Formula; System; Method; Remark; Result
reaction Co(tmeda)Cl2* + SiH3* → Co(tmeda)Cl* + SiH3Cl* on Co/Si-terminated CoSi(100); tmeda: tetramethylethylenediamine; optB88-vdW//rev-vdW-DF2; "the same calculation in rev-vdW-DF2 missed its lab check; the barrier may be far too high, as the path may not begin at the reactant's lowest pose"; E_a relative to separately adsorbed reactants 0.52 eV
on Ru(10-11), the step SiH2OC(CH3)(CHC(CH3)(O))(a) → acac(a) + SiH2(a); acac: acetylacetonate; harmonic transition-state theory on optB88-vdW//rev-vdW-DF2; "the same calculation in rev-vdW-DF2 missed its lab check on barriers; the barrier may be too low, as DFT didn't follow the whole path; a reactant or product has no intact minimum"; log10 of the reverse rate constant in s⁻¹ at 300 °C, per site at unit coverages 7.0
4H-SiC(0001) with one Si–OH bond at every outermost Si atom; band of the antisymmetric deformation of CH3 bonded to Si (6 modes per cell) at the reacting site after the step O-H* + SiMe3(NMe2) → O-SiMe3* + HNMe2, cell area 1.0 nm²; rev-vdW-DF2; "not checked against measurements; an idealized termination; the product may have lower forms"; out-of-plane IR intensity per cell 6.8 km/mol
amorphous SiO2 with one OH group per six Si atoms (Si36O75H6 model); one H2O molecule; transition-state theory on r²SCAN on r²SCAN+rVV10 geometries; "not checked against measurements; the glass is a bond-switching model; uncertain by an order of magnitude or more; a real film may be far more permeable; in some cells a lower path may be missing"; "log₁₀[P/(mol m⁻¹ s⁻¹ Pa⁻¹)] for the dilute gas at 200 °C, 5-cell median -19.7; log₁₀[P/(mol m⁻¹ s⁻¹ Pa⁻¹)] for the dilute gas at 400 °C, 5-cell median -18.4"